Simulation summary

DFT-HSE06 run on EuRhGa (space group #129) finished: calculated band gap = 0.00 eV
BEEF-vdW run on SrHgCu2As2 (space group #164) finished: calculated band gap = 0.00 eV
DFT-HSE06 run on chalcopyrite ZnSiP2 (space group I-42d), at 10 GPa finished: calculated band gap = 1.82 eV [experiment: ZnSiP2 (chalcopyrite, I-42d) at ambient pressure: band gap 2.1 eV]
PBE0 run on MgHfIrAl (space group F-43m) finished: calculated band gap = 2.19 eV
revTPSS run on ZrSiC2 (space group #156), at 7.5 GPa finished: calculated band gap = 0.80 eV
RS-DDH+SOC run on K2Li2TiS4 (space group C222) finished: calculated band gap = 4.26 eV
DFT-HSE06 run on Li2CaLa3Co3Cu3 (space group #5) finished: calculated band gap = 0.00 eV
DSH run on zinc-blende BeS (space group #216), (110) biaxial strain, ε = +1% finished: calculated band gap = 4.59 eV [experiment: unstrained BeS (F-43m): band gap 5.5 eV]